Compound  Space group  Functional  Result
C₁₃H₁₂CrO₅  P1̄  r²SCAN+rVV10  Cr 3d electron count per atom (filled states) 5.3; occupied Cr 3d band centre relative to the VBM -1.32 eV; H 1s electron count per atom (filled states) 0.7; occupied H 1s band centre relative to the VBM -6.21 eV; C 2p electron count per atom (filled states) 2.7; occupied C 2p band centre relative to the VBM -5.72 eV
LaY₆Ni₃  Cmc2₁  r²SCAN  Ni 3d electron count per atom (filled states) 8.9; centroid of the occupied Ni 3d PDOS (E_F = 0) -2.10 eV
La₂TiPt₄Ge₃  P4̄m2  r²SCAN  Pt 5d electron count per atom (filled states) 8.9; centroid of the occupied Pt 5d PDOS (E_F = 0) -3.94 eV; Ge 4s electron count per atom (filled states) 1.4; centroid of the occupied Ge 4s PDOS (E_F = 0) -9.32 eV; Ge 4p electron count per atom (filled states) 2.9; centroid of the occupied Ge 4p PDOS (E_F = 0) -3.72 eV
CdNiRhF₆  P3̄1c  r²SCAN+U  F 2p electron count per atom (filled states) 5.7; occupied F 2p band centre relative to the VBM -5.57 eV